Calculations on Mn2GeSe4 (space group I-42m) (at 600 K) with r2SCAN+rVV10 yield a cutoff frequency for 50% of the phonon heat transport in 100 nm grains of 37 cm-1 and a cutoff frequency for 90% of the phonon heat transport in 100 nm grains of 86 cm-1. Calculations on HfNb3O6 (space group R-3) (at 300 K) with DFT (r2SCAN) yield a cutoff frequency for 50% of the phonon heat transport in 100 nm grains of 73 cm-1 and a cutoff frequency for 90% of the phonon heat transport in 100 nm grains of 164 cm-1. With DFT (r2SCAN), we obtain for GdScO3 (space group R-3) (at 300 K) a cutoff frequency for 50% of the phonon heat transport in 100 nm grains of 69 cm-1 and a cutoff frequency for 90% of the phonon heat transport in 100 nm grains of 270 cm-1. With r2SCAN+rVV10, we obtain for Cu2Al2Te3S (space group C2) (at 300 K) a cutoff frequency for 50% of the phonon heat transport in 100 nm grains of 46 cm-1 and a cutoff frequency for 90% of the phonon heat transport in 100 nm grains of 94 cm-1. With r2SCAN+U, we obtain for La2NiMnO6 (space group P21/c) (at 300 K) a cutoff frequency for 50% of the phonon heat transport in 100 nm grains of 73 cm-1 and a cutoff frequency for 90% of the phonon heat transport in 100 nm grains of 271 cm-1. With DFT (r2SCAN), we obtain for TiMnRhSi (space group F-43m) (at 300 K) a cutoff frequency for 50% of the phonon heat transport in 100 nm grains of 153 cm-1 and a cutoff frequency for 90% of the phonon heat transport in 100 nm grains of 284 cm-1. Calculations on orthorhombic perovskite SrTcO3 (space group Pnma) (at 300 K) with DFT (r2SCAN) yield a cutoff frequency for 50% of the phonon heat transport in 100 nm grains of 125 cm-1 and a cutoff frequency for 90% of the phonon heat transport in 100 nm grains of 572 cm-1. Calculations on ZrSe2 (space group P63mc) (at 600 K) with r2SCAN+rVV10 yield a cutoff frequency for 50% of the phonon heat transport in 100 nm grains of 62 cm-1 and a cutoff frequency for 90% of the phonon heat transport in 100 nm grains of 135 cm-1. With DFT (r2SCAN), we obtain for AgCrSnSe2S2 (space group Imm2) (at 300 K) a cutoff frequency for 50% of the phonon heat transport in 100 nm grains of 40 cm-1 and a cutoff frequency for 90% of the phonon heat transport in 100 nm grains of 106 cm-1. With r2SCAN+rVV10, we obtain for Ba2Te3 (space group P-1) (at 300 K) a cutoff frequency for 50% of the phonon heat transport in 100 nm grains of 34 cm-1 and a cutoff frequency for 90% of the phonon heat transport in 100 nm grains of 83 cm-1. With DFT (r2SCAN), we obtain for CuCdF4 (space group I4/mcm) (at 300 K) a cutoff frequency for 50% of the phonon heat transport in 100 nm grains of 65 cm-1 and a cutoff frequency for 90% of the phonon heat transport in 100 nm grains of 243 cm-1. With DFT (r2SCAN), we obtain for Sr2AgBiO6 (space group P21/c) (at 300 K) a cutoff frequency for 50% of the phonon heat transport in 100 nm grains of 55 cm-1 and a cutoff frequency for 90% of the phonon heat transport in 100 nm grains of 157 cm-1. Calculations on beta-HgB4O7 (at 300 K) with DFT (r2SCAN) yield a cutoff frequency for 50% of the phonon heat transport in 100 nm grains of 290 cm-1 and a cutoff frequency for 90% of the phonon heat transport in 100 nm grains of 590 cm-1. Calculations on Sn3As4 (space group P-43m) (at 300 K) with r2SCAN+rVV10 yield a cutoff frequency for 50% of the phonon heat transport in 100 nm grains of 51 cm-1 and a cutoff frequency for 90% of the phonon heat transport in 100 nm grains of 114 cm-1. Calculations on Mg3WN4 (space group Pmn21) (at 600 K) with DFT (r2SCAN) yield a cutoff frequency for 50% of the phonon heat transport in 100 nm grains of 101 cm-1 and a cutoff frequency for 90% of the phonon heat transport in 100 nm grains of 276 cm-1. Calculations on PdCrO4 (space group Cmmm) (at 300 K) with DFT (r2SCAN) yield a cutoff frequency for 50% of the phonon heat transport in 100 nm grains of 166 cm-1 and a cutoff frequency for 90% of the phonon heat transport in 100 nm grains of 307 cm-1. Calculations on Bi6MnSe10 (space group R-3m) (at 300 K) with r2SCAN+rVV10 yield a cutoff frequency for 50% of the phonon heat transport in 100 nm grains of 40 cm-1 and a cutoff frequency for 90% of the phonon heat transport in 100 nm grains of 123 cm-1. Calculations on Zn5Al2S8 (space group I-4m2) (at 300 K) with DFT (r2SCAN) yield a cutoff frequency for 50% of the phonon heat transport in 100 nm grains of 63 cm-1 and a cutoff frequency for 90% of the phonon heat transport in 100 nm grains of 111 cm-1. Calculations on Ca2BiGaO6 (space group P21/c) (at 300 K) with DFT (r2SCAN) yield a cutoff frequency for 50% of the phonon heat transport in 100 nm grains of 77 cm-1 and a cutoff frequency for 90% of the phonon heat transport in 100 nm grains of 279 cm-1. With DFT (r2SCAN), we obtain for LiRhS4 (space group P21/c) (at 300 K) a cutoff frequency for 50% of the phonon heat transport in 100 nm grains of 106 cm-1 and a cutoff frequency for 90% of the phonon heat transport in 100 nm grains of 200 cm-1. With DFT (r2SCAN), we obtain for ordered Mg0.5Zn0.5S (space group Pna21) (at 300 K) a cutoff frequency for 50% of the phonon heat transport in 100 nm grains of 71 cm-1 and a cutoff frequency for 90% of the phonon heat transport in 100 nm grains of 155 cm-1. With DFT (r2SCAN), we obtain for SrCaZnAsP (space group Cmc21) (at 300 K) a cutoff frequency for 50% of the phonon heat transport in 100 nm grains of 60 cm-1 and a cutoff frequency for 90% of the phonon heat transport in 100 nm grains of 176 cm-1. Calculations on Sr3TeSe2 (space group P-3m1) (at 600 K) with r2SCAN+rVV10 yield a cutoff frequency for 50% of the phonon heat transport in 100 nm grains of 71 cm-1 and a cutoff frequency for 90% of the phonon heat transport in 100 nm grains of 118 cm-1. With DFT (r2SCAN), we obtain for spinel MgAl2S4 (at 300 K) a cutoff frequency for 50% of the phonon heat transport in 100 nm grains of 98 cm-1 and a cutoff frequency for 90% of the phonon heat transport in 100 nm grains of 266 cm-1.